## cubic NbN(100) on an orthorhombic CuTe(001) substrate
r2SCAN+rVV10 results
work of separation per unit area: 1.11 J/m2
shortest nearest-neighbor distance across the interface: 2.99 Å
contact potential difference (CPD): -1.63 eV

## rhombohedral RbHoSe2(10-14) on a tetragonal InGaAs2(100) [zincblende (110)] substrate
r2SCAN+rVV10 results
work of separation per unit area: 0.585 J/m2
shortest nearest-neighbor distance across the interface: 2.73 Å
dipole-induced potential shift at the interface: -1.05 eV

## rhombohedral PdCoO2(01-15) on an orthorhombic BaPd(010) substrate
r2SCAN+rVV10 results
work of separation per unit area: 2.23 J/m2
shortest nearest-neighbor distance across the interface: 2.43 Å
contact potential difference (CPD): 2.18 eV

## Pnma SrHfO3(001) on F-43m GaAs(110)
r2SCAN+rVV10 results
work of separation per unit area: 1.29 J/m2
shortest nearest-neighbor distance across the interface: 1.93 Å
dipole-induced potential shift at the interface: -1.46 eV

## rhombohedral Ni3Se2(10-11) on a tetragonal SnO2(110) substrate
r2SCAN+rVV10 results
remark: this method failed a lab check: work of separation
work of separation per unit area: 0.837 J/m2

## cubic Ag(100) on a cubic IrAs3(100) substrate
r2SCAN+rVV10 results
remark: this method failed a lab check: work of separation
work of separation per unit area: 1.42 J/m2

## hexagonal BN(0001) on a trigonal Mg3Sb2(0001) substrate, fit 2
r2SCAN+rVV10 results
work of separation per unit area: 0.294 J/m2
shortest nearest-neighbor distance across the interface: 2.63 Å
dipole-induced potential shift at the interface: -0.477 eV

## double-layer MgAl2S4
r2SCAN+rVV10 results
remark: this method failed a lab check: work of separation
separation energy per unit area: 0.240 J/m2

## cubic Li(111) on a hexagonal Co(0001) substrate
r2SCAN+rVV10 results
work of separation per unit area: 2.09 J/m2
shortest nearest-neighbor distance across the interface: 2.54 Å
contact potential difference (CPD): -2.17 eV

## Imm2 Cu2GeTe3(010) on F-43m AlSb(110)
r2SCAN+rVV10 results
remark: this method failed a lab check: work of separation
work of separation per unit area: 1.07 J/m2

## F-43m AlSb(111)B on P-3m1 MgAl2C2(0001)
r2SCAN+rVV10 results
work of separation per unit area: 1.06 J/m2
shortest nearest-neighbor distance across the interface: 2.12 Å
dipole-induced potential shift at the interface: 1.54 eV

## cubic ZrO2(111) on a hexagonal MoS2(0001) substrate
r2SCAN+rVV10 results
work of separation per unit area: 0.365 J/m2
shortest nearest-neighbor distance across the interface: 3.02 Å
dipole-induced potential shift at the interface: -0.0239 eV